[LDA] Al8RhCoRu6 in Cmmm, No. 65 (remark: doubtful: it includes the strain energy of another functional's geometry): Ru3CoAl4–Ru3RhAl4 mixing energy (I4/mmm endmembers as reference) = 1.036 meV/atom